DFT results

gas-phase reaction Pd(acac)2 → Pd(acac) + acac, acac: acetylacetonato by CCSD(T)//PBE0-D3(BJ) (remark: not checked against measurements) -> bond dissociation enthalpy at 298 K 353.2 kJ mol⁻¹